trigonal Al2BAs3 in P3m1, trigonal, at 4.5 GPa | PBEsol+D3(BJ) | calculated E_gap 0.6 eV
orthorhombic BaAg2SnTe4 in I222, orthorhombic | optB88-vdW | ΔH_f -0.6 eV per atom
orthorhombic WMo3Te8 in Imm2, orthorhombic, -1.5% biaxial strain in the (010) plane | rVV10 | lowest q = 0 optical phonon frequency ν_opt (minus sign if imaginary) 22.55 cm^-1
monoclinic Cu2In in C2/c, monoclinic | HSE12s | D(E) averaged from about 0.2 eV below to about 0.2 eV above E_F 0.249 states/eV per atom
tetragonal ScZrSi2As2 in P4mm, tetragonal | PET-MAD-S 1.6 (machine-learned potential) | K_0 97 GPa
monoclinic CuBi2MnO6 in C2/m, monoclinic | optB88-vdW (remark: not the ground state) | calculated E_gap 0.0 eV
orthorhombic CsKRb2Br4F4 in Amm2, orthorhombic | DFT-LDA | V/N 25 A^3/atom
Zn2SeTe in P-4m2, +1.5% uniaxial strain along [001], other dimensions held | CHGNet 0.3.0 (machine-learned potential) | total energy per atom referenced to zero strain 1.218 meV atom⁻¹ | uniaxial stress (+ tensile, − compressive) 0.905 GPa
Sc2S3 in R-3 | HSE12+SOC | calculated E_gap 2.7 eV; vs measured: Sc2S3 (Fddd): band gap 2.8 eV
orthorhombic VS in Pnma, orthorhombic, +2.25% shear strain between [001] and [100] | DFT (r2SCAN) | lowest q = 0 optical phonon frequency ν_opt (minus sign if imaginary) 120.0 cm^-1
Hf2NbC3 in P-3m1, +1.6% uniaxial strain along [0001] | DFT (r2SCAN) | V/N 12 A^3/atom
GeSi3 in P-4m2, +2.4% uniaxial strain along [100], other dimensions held | DFT-LDA | calculated E_gap 0.2 eV
monoclinic Na2LaBiSeS3 in Pm, monoclinic | optB88-vdW | calculated E_gap 1.8 eV
rhombohedral InGa5TlSb7 in R3m, rhombohedral | DFT (r2SCAN) (remark: without LO-TO splitting) | top zone-centre optical mode 216 cm^-1
orthorhombic CsRbCaFI3 in Imm2, orthorhombic | hybrid DFT (HSE06) | calculated E_gap 4.5 eV
LaCuO in P4/nmm, on the lattice of LaAuO | SevenNet-0 (machine-learned potential) (remark: without LO-TO splitting) | top zone-centre optical mode 416 cm^-1
hexagonal Mn3Pt in P6_3/mmc, hexagonal, on the lattice of Mn3Pb | hybrid DFT (HSE06) | magnetic moment per atom 3.5 μB per atom
tetragonal Au2InAg2Sb in P-4m2, tetragonal | hybrid DFT (HSE06) | V/N 23 A^3/atom
CuHg2GaTeS3 in P1 | DFT (r2SCAN) | ΔH_f -0.4 eV per atom
rhombohedral Ge3InGaTe6 in R3m, rhombohedral, on the lattice of Ge3BiGaTe6 | hybrid DFT (HSE06) | D(E) averaged from about 0.4 eV below to about 0.4 eV above E_F 0.225 states/eV per atom
TiTa3Nb2N6 in R32 | DFT (r2SCAN) | e-ph resistivity at 300 K (I ∥ ab) 46.51 uOhm cm | phonon-limited electrical resistivity ρ_c at 300 K 23.09 uOhm cm | λ_ep 0.359 | average distance an electron travels between collisions at 300 K 5.927 nm
monoclinic C4O6 in P2_1/c, monoclinic | GW (G0W0@HSE06) | calculated E_gap 6.7 eV
monoclinic AgCuO2 in C2/m, monoclinic | PBEsol+DMFT | largest long-lived d-shell local moment in the paramagnetic state 0.211 μB | maximum short-time (τ = 0) d-shell moment 0.796 μB | mass enhancement m*/m 1.371
orthorhombic Ru2Cu2Zn3Cd in Fmmm, orthorhombic, +2% biaxial strain in the (001) plane | AM05 | D(E) averaged from about 0.2 eV below to about 0.2 eV above E_F 0.465 states/eV per atom | total energy per atom referenced to zero strain 9.841 meV atom⁻¹ | average in-plane stress (σ_xx + σ_yy)/2 (tensile > 0) 5.063 GPa
cubic AlN in F-43m, cubic, +3% uniaxial strain along [001] | MS-B86bl | total energy per atom referenced to zero strain 5.704 meV atom⁻¹ | uniaxial stress (+ tensile, − compressive) 6.141 GPa
tetragonal W3Si4 in I4/mmm, tetragonal | hybrid DFT (HSE06) | ΔH_f -0.3 eV per atom
trigonal SrCa2Te3 in P-3m1, trigonal | hybrid DFT (HSE06) | V/N 34 A^3/atom
rhombohedral La2Rh3Ge in R-3m, rhombohedral | RPA@r2SCAN | ΔH_f -0.8 eV per atom
orthorhombic LiGeNO in Pmmn, orthorhombic | QSGW | calculated minimum direct band gap 4.433 eV
orthorhombic CaO3 in Aea2, orthorhombic | DFT-LDA | V/N 11 A^3/atom
tetragonal TlF in P4/nmm, tetragonal, at 2 GPa | hybrid DFT (HSE06) | calculated minimum direct band gap 3.668 eV
Mg3GeS4 in I-42m | DFT (r2SCAN) (remark: without LO-TO splitting) | top zone-centre optical mode 338 cm^-1